Simulation summary

* a-InGaO (In:Ga = 1:1), Ga atom (bonded to 4 O; 3.24 Å from the defect) at interstitial H (charge +1; as a hydroxyl; nearest metals Ga at 2.5 Å, In at 2.6 Å, In at 2.9 Å, Ga at 3.1 Å and Ga at 3.2 Å): HSE06 on r2SCAN geometries (remark: such values missed their lab check; a learned potential made the glass) C_Q (e²qQ/h) of ⁷¹Ga 21.5 MHz
* SiO₂/4H-SiC(112̄0) system with nitrogen incorporation, added C atom (bonded to 1 N at 1.56 Å and 3 C at 1.63 to 1.71 Å; 2.3 Å into the 4H-SiC from the interface) at C on Si's site (charge 0; 2.3 Å into the 4H-SiC from the interface) in a stack: PBEsol ΔSCF on HSE06 geometries (remark: atoms' shifts narrowly missed their lab check; one small model of the interface) E_B(C 1s) − ⟨E_B⟩(C 1s inside defect-free 4H-SiC) 4.04 eV, C 1s initial-state shift with respect to the average binding energy in the interior of the 4H-SiC without the defect 3.95 eV, final-state contribution to the C 1s core-level shift relative to the mean line inside defect-free 4H-SiC 0.09 eV
* 4H-SiC, complex of a fluorine interstitial defect and a vanadium dopant on a silicon site, 4H polytype, charge +1, spin 1/2, on the quasi-cubic site of Si, about C1 symmetry, nucleus: C with 3 Si at 1.85 to 1.87 Å and 1 V at 1.96 Å, 1.96 Å from the atom with the most spin: hybrid DFT (HSE06) carbon-13 contact hyperfine coupling -14.3 MHz, dipolar part of the ¹³C hyperfine interaction, (A∥ − A_iso)/2 2.21 MHz, spin density integrated over the atom's Voronoi cell -0.012 electrons, s-orbital spin population in the atom's PAW sphere -0.002 electrons, integrated p spin density inside the atomic PAW sphere -0.014 electrons
* a shorted capacitor of tetragonal (P4mm) BaTiO3 (001) on SrO-ended SrRuO3(001) and under Al(001), 17 cation planes thick, ending in TiO2, cubic perovskite SrRuO3 and fcc Al strained to fit the film, abrupt single-domain model, polarized away from the top interface: TASK on r2SCAN+rVV10 geometries (remark: not checked against measurements; an electrode reconstructed; sensitive to spin; carriers spilled into the film in r2SCAN+rVV10, so barriers and fields reflect a pinned band edge, not the interface) E_⊥ in the film (normal to the film plane, negative if opposing P) 1.4 MV/cm
* O4 Si1 Zr1 (space group I4₁/amd, tetragonal), potassium interstitial defect (Kᵢ), ground-state configuration along the migration path: hybrid DFT (HSE06) (remark: not checked against measurements) trace of the relaxation volume tensor for q = +1, E_F at the VBM 16.2 Å3, relaxation volume (charge state +1, electron reservoir at the CBM) 20.6 Å3
* amorphous SiO₂ surface bearing 1.4 free OH groups per square nanometer, etch step (*O)3SiF + H2O(g) → (*O)2SiF(OH) + *OH (H2O breaking the Si-O back bond), Si site, starting coordination 1 F (1.58 Å) + 3 O (1.63, 1.63, 1.65 Å), rupture of the 1.65 Å bond, lateral cell area 1.45 nm²: r2SCAN+rVV10 (remark: one patch of a glass that a learned potential made; one site of one small amorphous model; the surface is metastable, as it has a lower form; charges from the smooth valence density) Bader charge of the reacting Si atom at the transition state 3.25 e, Bader charge of the reacting H atom at the transition state 0.70 e
* bare (010) face of beta-Ga₂O₃, C atom (bonded to 3 H and C) of intact adsorbed EtOH, θ = 0.73 nm⁻²: r2SCAN+rVV10 (remark: the surface is metastable, as it has a lower form) C–H bond length 1.09 Å, internuclear distance of the carbon-carbon bond 1.51 Å, Δz above the uppermost heavy atom of the adsorbate-free surface 2.4 Å
* GaN(0001) with 75 % F coverage relative to top-layer Ga, ligand transfer F* + Hhfac → hfac* + HF, which hands hfac to a top Ga atom (originally bonded to 3 N and 3 F), 1.40 nm² supercell: rev-vdW-DF2//r2SCAN+rVV10 (remark: r2SCAN+rVV10 missed its lab check on barriers; a higher saddle may lie on the way; the polar slab has an unscreened field) transition-state energy vs. reactants at infinite separation -1.08 eV
* diamond cubic Si (space group Fd3̄m, cubic), iron–aluminum complex (Feᵢ–Al_Si), total magnetization (μB): 4 for q = +1, 3 for q = 0: hybrid DFT (HSE06) mass-weighted atomic displacement between the relaxed +1 and 0 charge states 1.64 amu^½ Å, largest single-atom relaxation between charge states +1 and 0 0.16 Å
* the reaction MoO2Cl2* + Al* → MoO2Cl* + AlCl* on Mo(110) precovered with 14.3 Al per nm², 1.12 nm² cell: rev-vdW-DF2 (remark: this method missed its lab check on clean surfaces' barriers; the barrier may be too low, as DFT didn't follow the whole path; the clean surface was searched harder than the layer) transition-state energy relative to that on the clean surface, both referenced to the gas phase 1.72 eV
* pristine amorphous HfO₂ surface, etch step CH3F(g) → CH3 (on 1 O) + F (on 1 Hf), with the surface's O-Hf formed, and Hf-O parted (CH3F breaking its C-F bond), 1.19 nm² supercell: r2SCAN+rVV10 (remark: one patch of a glass that a learned potential made) zero-point vibrational energy correction to the barrier from the adsorbed state -0.06 eV, ZPE correction to E_TS (referenced to separated reactants) 0.00 eV, zero-point correction to the adsorption energy before reaction 0.06 eV, ZPE correction to the reaction energy (separated reactants → product) 0.05 eV
* a-GaZnO (Ga:Zn = 1:5), Ga atom (bonded to 4 O; 3.68 Å from the defect) at interstitial H (charge +1; as a hydroxyl; nearest metals Zn at 2.4 Å, Zn at 2.6 Å, Zn at 3.1 Å, Ga at 3.1 Å and Zn at 3.1 Å): LAK on r2SCAN geometries (remark: such values missed their lab check; a learned potential made the glass) C_Q (e²qQ/h) of ⁷¹Ga -12.7 MHz
* C1 Mo2 (space group Pbcn, orthorhombic), vacancy-mediated manganese diffusion, on the Mo site, paired with a V_Mo, axes a < c < b: PBEsol on r2SCAN geometries (remark: not checked against measurements; a lower path may be missing; activation energies built on it missed their lab check) energy barrier for migration parallel to [100] 2.79 eV, upper-bound migration barrier for diffusion in the (010) plane 2.91 eV, upper bound on the barrier to 3D long-range migration, E_m 2.91 eV, peak energy of the highest impurity–vacancy exchange step, measured from the most strongly bound impurity–vacancy pair 2.08 eV
* Ga-on-Hf substitutional defect near the amorphous HfO₂/amorphous InGaZnO₄ heterointerface, at a depth of 1.7 Å in amorphous HfO₂ from interface 2, 6-fold coordinated by O: DFT (r2SCAN) (remark: one site in one model; involves a charge at which the stack's own anions bond to each other; the same calculation in HSE06 missed its lab check) effective electron correlation energy, U_eff, of the defect in charge state 0 -0.20 eV
* AlP (F-43m) with Te on 6.25% of the P sites (1.5×10²¹ cm⁻³), periodic array of neutral dopants, at the undoped r2SCAN lattice, no spin-orbit coupling: LAK on r2SCAN geometries (remark: not checked against measurements) change in VBM energy due to doping, with the host atom cores as reference -0.065 eV, VBM spectral weight 99 %, Te contribution to the valence band maximum 8.4 %, change in CBM energy due to doping, with the host atom cores as reference -0.110 eV, CBM spectral weight 99 %, Te character of the CBM 4.3 %
* Rh (space group Fm3̄m, cubic), atomic F_ads on the (111) face, vicinal (332) face without reconstruction, 12.3 Å terraces separated by close-packed B ledges (triangular microfacets), one F per 8.0 Å of ledge, occupying an fcc hollow at the centre of the terrace and bonding to 3 terrace Rh: DFT-PBEsol (remark: converged only to about 0.04 eV) ΔΦ relative to the clean surface 0.20 eV
* zinc-blende ZnS (space group F4̄3m, cubic), fluorine interstitial defect (Fᵢ): DFT (r2SCAN) Q_Bader(F), q = +1 -0.65 e, Q_Bader(F), q = -1 -0.82 e
* amorphous In-Ga-Zn-O (In:Ga:Zn = 10:1:1), O atom (bonded to 3 In and 1 Zn; 3.10 Å from the defect) at an O vacancy (charge +2; the missing O was bonded to 2 In and 1 Ga; nearest metals Ga at 1.3 Å, In at 2.4 Å, In at 2.5 Å, Zn at 2.9 Å and In at 3.3 Å): DFT (r2SCAN) (remark: such values missed their lab check; a learned potential made the glass; includes a lasting rearrangement of the glass) ¹⁷O quadrupolar coupling constant C_Q -2.37 MHz, η_Q 0.67
* an O vacancy near the interface of Hf0.5Zr0.5O2/SiO2 on Si(001), 0.1 Å into the amorphous Hf0.5Zr0.5O2 from interface 2, the first interface of SiO2 with Hf0.5Zr0.5O2: hybrid DFT (HSE06) (remark: one site in one model; one charge is only metastable; the glass itself may hold the carrier; the defect moves or rebonds away from this site; includes a wider rearrangement of the stack; this method missed its lab check) +1/0 trap level above the silicon valence band edge 1.15 eV
* substitutional carbon (C_O) with additional hydrogen near the a-Al₂O₃/a-InGaZnO₄ heterointerface, 6.3 Å into the a-InGaZnO₄ from interface 2: DFT (r2SCAN) (remark: one site in one model; the defect moves or rebonds away from this site; an unsure charge correction; its depth differs with its charge; the passivant doesn't stay bonded at the defect; not checked against measurements) reaction energy for defect passivation using H₂ molecules as source or sink of atoms, Fermi level at the middle of the amorphous InGaZnO₄ band gap (exothermic negative) -0.86 eV
* reaction Ni(CH2CHCH2)(Cp)* → Ni(CH2CHCH)(Cp)* + H* on Si-terminated NiSi2(111) precovered with 7.8 Cl per nm², supercell area of 1.15 nm²: harmonic transition-state theory on RPBE//rev-vdW-DF2 (remark: the surface itself rearranges; the layer rearranges into a higher form than its reference, and a lower one may exist; may be too fast, as any rise to the separated fragments isn't counted) log10 of the forward rate constant in s⁻¹ at 200 °C -21.8, log10 of the forward rate constant in s⁻¹ at 300 °C -15.9, log10 of the forward rate constant in s⁻¹ at 400 °C -11.7, log10 of the probability of reaction per impinging gas molecule at 300 °C, provided the layer does not block it -33.2
* CH3CH2O adsorbed on Ir(111) precovered with 1.9 (MeCp) per nm², 1.61 nm² cell: rev-vdW-DF2 nearest-neighbour O_ads–Ir_surf distance 2.01 Å, largest C-H bond length inside the adsorbate 1.12 Å, internal C-C bond length of the adsorbate 1.52 Å, d_C–O of the adsorbed species 1.41 Å
* a shorted capacitor of polar (Pca21) Hf0.5Zr0.5O2 (001) between W(110) electrodes, 8 cation planes thick, ordered alloy, bcc W strained to fit the film, abrupt single-domain model, polarization counted from cubic fluorite, polarized from bottom to top, with one added O atom between cation planes 7 and 8 from the bottom, one per 79 Å², neutral cell, planes counted from the interface that the polarization points away from: r2SCAN+rVV10 (remark: not checked against measurements) out-of-plane polar shift between the cation and anion sublattices at cation layer 2 0.30 Å, out-of-plane polar shift between the cation and anion sublattices at cation layer 3 0.31 Å, out-of-plane polar shift between the cation and anion sublattices at cation layer 4 0.32 Å, out-of-plane polar shift between the cation and anion sublattices at cation layer 5 0.32 Å, out-of-plane polar shift between the cation and anion sublattices at cation layer 6 0.33 Å, out-of-plane polar shift between the cation and anion sublattices at cation layer 7 0.33 Å
* gaseous TaH2F2, name: difluorodihydridotantalum: binary-encounter-Bethe (BEB) theory on G0W0 levels//ωB97X-D3(BJ) (remark: not checked against measurements) 10 eV total electron ionisation (EI) cross-section 0.186 Å², 12 eV total electron ionisation (EI) cross-section 0.403 Å², 15 eV total electron ionisation (EI) cross-section 1.22 Å², 20 eV total electron ionisation (EI) cross-section 2.89 Å², 30 eV total electron ionisation (EI) cross-section 5.31 Å², 50 eV total electron ionisation (EI) cross-section 7.26 Å²